Calculated properties

LiBiS2 (No. 166) | a fit to the RPA's screening (on r2SCAN's bands) | screening parameter: 1.22 Å⁻¹
MgZn4S5 (No. 156) | a fit to the RPA's screening (on r2SCAN's bands) | screening parameter: 1.26 Å⁻¹
AgZnGaS3 (Cm) | a fit to the RPA's screening (on r2SCAN's bands) | screening parameter: 1.28 Å⁻¹
BiSb3Te6 (R3m) | a fit to the RPA's screening (on r2SCAN's bands) | screening parameter: 1.16 Å⁻¹
Ga3AlO6 (No. 148) | a fit to the RPA's screening (on r2SCAN's bands) | screening parameter: 1.49 Å⁻¹
S2O5F2 (P-421c) | a fit to the RPA's screening (on r2SCAN's bands) | screening parameter: 1.42 Å⁻¹
BaSn3O4 (No. 190) | a fit to the RPA's screening (on r2SCAN's bands) | screening parameter: 1.25 Å⁻¹
olivine Mg2SiO4 | a fit to the RPA's screening (on r2SCAN's bands) | screening parameter: 1.44 Å⁻¹